{"compound": "Si₂CN₄", "space_group": "Aea2, orthorhombic", "system": "C-site Cu", "method": "HSE06", "remark": "less sure for a partly filled d or f shell; the carriers may be the host's own; a charge may not be stable; the host's gap may be too narrow; this method missed its lab check", "transition level above valence band (-2/-3) [eV]": 4.00, "transition level below conduction band (-2/-3) [eV]": 1.78}
{"compound": "Si-terminated bare CoSi₂(111) surface (outermost trilayer Si-Co-Si)", "system": "W atom (in Cl2OW; bonded to O and 2 Cl, and to 3 Si and 3 Co of the surface) of reacted WOCl4 (split into Cl2OW (on Co and Si), Cl (on Si) and Cl (on Co and Si)), adsorption density 0.91 nm⁻²", "method": "r²SCAN+rVV10", "remark": "other products may be lower", "longest bond length W-Co (to the surface) [Å]": 2.65, "height above the adsorbate-free surface's top heavy atom [Å]": 0.9}
{"compound": "a shorted capacitor of polar (Pca21) Hf0.5Zr0.5O2 (111) between Ir(111) electrodes", "system": "6 cation planes thick, ordered alloy, fcc Ir strained to fit the film, abrupt single-domain model, polarization counted from cubic fluorite, with 1 O added for each outermost cation at its top interface, polarized away from the top interface", "method": "RPBE on r²SCAN+rVV10 geometries", "remark": "the same calculation in HSE06 missed its lab check", "electron barrier (interface that the polarization points away from) [eV]": 2.91, "electron barrier (interface that the polarization points toward) [eV]": 2.10, "hole barrier (interface that the polarization points away from) [eV]": 1.15, "hole barrier (interface that the polarization points toward) [eV]": 1.96}
{"compound": "the aqueous reaction HCl + ZrF3(OSi(OH)3) → Si(OH)4 + ZrF3Cl", "system": "undissociated molecules at 1 mol/L in pure water, no explicit solvent", "method": "ωB97M-V/SMD//B3LYP-D4", "remark": "checked against only a few measurements", "Gibbs energy of reaction at 25 °C [kJ/mol]": -9.7, "electronic energy of reaction [kJ/mol]": -3.4}
{"compound": "ordered Hf₀.₅Zr₀.₅O₂", "space_group": "Pc, monoclinic", "system": "complex formed by O-site N and Hf-site Y, polar orthorhombic phase, Hf and Zr in alternate (001) planes, charge +3, spin 1/2, on the O site with 2 Hf and 1 Zr at a mean 2.11 Å, about C1 symmetry, nucleus: O with 1 N at 1.33 Å, 2 Zr at 2.24 to 2.27 Å and 1 Hf at 2.70 Å, 1.33 Å from the atom with the most spin", "method": "r²SCAN on HSE06 geometries", "quadrupole coupling eQVzz/h of ¹⁷O [MHz]": -11.5, "net spin on the atom (in its Voronoi cell) [electrons]": 0.206}
{"compound": "AlRh", "space_group": "Pm-3m, cubic", "system": "Os diffusion via vacancies, substitutional on the Rh site, paired with V_Rh", "method": "optB86b-vdW on r²SCAN geometries", "remark": "not checked against measurements", "solute-vacancy binding energy (positive if they attract) [eV]": -0.06}
{"compound": "monoclinic (P21/c) Hf0.5Zr0.5O2 with Sn on 6.25% of the cation sites", "system": "clamped to the polar phase's (111) plane at -2% biaxial strain, in its own lowest orientation, one quasi-random Hf15Zr15Sn2O64 cell", "method": "r²SCAN+rVV10", "remark": "not checked against measurements; the monoclinic phase is strongly distorted", "energy relative to the polar Pca21 film [meV per formula unit]": 1.2}
{"compound": "monoclinic HfO2", "space_group": "P21/c", "system": "Zr on Hf's site next to Zr on Hf's site, charge -1, spin 1/2, about C1 symmetry, nucleus: Hf with 7 O at 2.05 to 2.25 Å, 5.76 Å from the atom with the most spin", "method": "HSE06", "remark": "hardly checked against measurements for such a metal; the isotropic part lacks core polarization", "isotropic ¹⁷⁷Hf hyperfine coupling a [MHz]": 13.3, "axial ¹⁷⁷Hf hyperfine coupling b (A∥ = a + 2b) [MHz]": -0.34}
{"compound": "boron in-diffusion at the stepped Ir(211) surface", "system": "1.4 B/nm², most stable surface site → most stable subsurface site within the top 2.15 Å", "method": "r²SCAN+rVV10 on rescaled rev-vdW-DF2 geometries", "remark": "not checked against measurements; the saddle leads to a state with a displaced host atom", "overall barrier (without zero-point energy) [eV]": 1.84}
{"compound": "α-cristobalite SiO2(101) with 4.9 single silanols per nm²", "system": "surface O atom (bonded to Si, and to Mo of the adsorbate; 0.2 Å below the adsorbate-free surface's top heavy atom) beside the adsorbed product of the step O-Mo(NtBu)2(NMe2)* + H2O → O-Mo(NtBu)(NHtBu)(NMe2)(OH)* (earlier: Mo(NtBu)2(NMe2)2 binds at O-H and loses NMe2 as HNMe2), coverage 0.61 per nm²", "method": "PBEsol ΔSCF on r²SCAN+rVV10 geometries", "remark": "its lab check passed, but had no case like this; the product may have lower forms", "core-level O 1s binding energy (from the vacuum level of the adsorbate-free surface, calibrated to one measured line) [eV]": 536.68, "core-level O 1s binding-energy shift (relative to the substrate's own line) [eV]": -1.26}
{"compound": "ZnO", "system": "complex formed by Zn-site Ag and Zn-site In, charge 0, atom: Ag with 4 O at 2.25 to 2.37 Å, part of the defect", "method": "r²SCAN", "Bader charge of Ag (ground state) [e]": 0.55}
{"compound": "InGaZnO₄ (amorphous, quench rate = 270 K/ps)", "system": "In atom (bonded to 6 O; 3.97 Å from the defect) at an O vacancy holding one H (charge -1; as H on metal; the missing O was bonded to 1 In, 1 Ga and 2 Zn; nearest metals Ga at 1.7 Å, Zn at 1.9 Å, In at 2.1 Å, Zn at 2.2 Å and Zn at 3.4 Å)", "method": "HSE06 on r²SCAN geometries", "remark": "such values missed their lab check, which had only other elements; a learned potential made the glass; metals trap two of the electrons, and in HSE06 such forms are almost never as stable as charge +1", "quadrupole coupling C_Q of ¹¹⁵In [MHz]": -233}